First-principles data

| Compound | Symmetry | Theory | Result |
|---|---|---|---|
| cation-ordered rock-salt Li₃NbO₄ | - | r2SCAN | nearest neighbours (Nb–O) 1.88 Å; nearest neighbours (Li–O) 2.05 Å |
| TlBeBr₃ | #12 | r2SCAN+rVV10 | nearest neighbours (Be–Br) 2.14 Å; nearest neighbours (Tl–Br) 3.30 Å |
| Ba₂PtSi | #160 | r2SCAN+rVV10 | nearest neighbours (Pt–Si) 2.50 Å; nearest neighbours (Ba–Pt) 3.31 Å; nearest neighbours (Ba–Si) 3.31 Å |
| BaSr2Ir | Cmcm | r2SCAN+rVV10 | nearest neighbours (Ba–Ir) 3.02 Å; nearest neighbours (Sr–Ir) 3.13 Å |
| Ca3Cu | Cmcm | r2SCAN+rVV10 | nearest neighbours (Ca–Cu) 2.97 Å |
| BaZrP | #129 | r2SCAN+rVV10 | nearest neighbours (Zr–P) 2.72 Å; nearest neighbours (Ba–P) 3.34 Å |
| Ni2FeSe6 | C2/m | r2SCAN+rVV10 | nearest neighbours (Ni–Se) 2.37 Å; nearest neighbours (Fe–Se) 2.42 Å |
| CeOI₂ | #160 | r2SCAN+rVV10 | nearest neighbours (Ce–O) 2.27 Å; nearest neighbours (Ce–I) 3.27 Å |
| CoMnTe | #63 | r2SCAN+rVV10 | nearest neighbours (Co–Mn) 2.50 Å; nearest neighbours (Co–Te) 2.63 Å |
| Mg₅(BO₃)₃F | #62 | r2SCAN | nearest neighbours (B–O) 1.37 Å; nearest neighbours (Mg–F) 1.98 Å; nearest neighbours (Mg–O) 2.04 Å |
| Sn2P2S6 | C2/m | r2SCAN+rVV10 | nearest neighbours (P–S) 2.01 Å; nearest neighbours (Sn–S) 2.74 Å |
| Cu₂NbSe₄ | #111 | r2SCAN+rVV10 | nearest neighbours (Cu–Se) 2.41 Å; nearest neighbours (Nb–Se) 2.43 Å |
| CaY₂S₄ | #62 | r2SCAN | nearest neighbours (Y–S) 2.71 Å; nearest neighbours (Ca–S) 2.88 Å |
| InCrBr6 | C2 | r2SCAN+U+rVV10 | nearest neighbours (Cr–Br) 2.52 Å; nearest neighbours (In–Br) 2.67 Å |
| CuCd₂GaSe₄ | #121 | r2SCAN+rVV10 | nearest neighbours (Cu–Se) 2.43 Å; nearest neighbours (Ga–Se) 2.43 Å; nearest neighbours (Cd–Se) 2.63 Å |
| V₂S₉ | #15 | r2SCAN+rVV10 | nearest neighbours (S–S) 2.02 Å; nearest neighbours (V–S) 2.36 Å |